Calculated properties

Formula & Space group & Case & Method & Formation energy per atom [eV per atom] \\
\hline
K₂TaNbO₆ & No. 6 & no spin & HSE06 & -2.67 \\
Zr₂GeO₆ & No. 15 & - & PBEsol & -2.91 \\
CuZnAl₂GeAs₃Se₂ & No. 21 & - & r2SCAN & -0.50 \\
Ta₃W₄N₉ & No. 162 & - & r2SCAN & -0.79 \\
NaLi2Al3Sb2Te2Br2 & Pmc21 & - & r²SCAN+rVV10 & -0.91 \\
InPO₄ & No. 152 & - & r2SCAN & -2.16 \\
KSbS2 & P21/c & - & PBEsol & -0.71 \\
BiHf₇Zr₈O₃₂ & No. 35 & - & r2SCAN & -3.55 \\
Zr₃SiC₂ & No. 194 & - & r2SCAN & -0.92 \\
CuGe₇V₈O₃₂ & No. 8 & - & r²SCAN+U & -2.11 \\
RbZn₃GaS₅ & No. 15 & - & r²SCANh & -1.13 \\
NH₄InSeS & No. 5 & - & r²SCAN+rVV10 & -0.50 \\
HfTi₃C₄ & No. 166 & - & PBEsol & -0.89 \\
B20 CoGe & - & - & r2SCAN & -0.02 \\
Mg₃Ni₃Al₂ & No. 123 & - & r2SCAN & -0.38 \\
Mg₂ZnO₃ & No. 71 & - & r2SCAN & -2.52 \\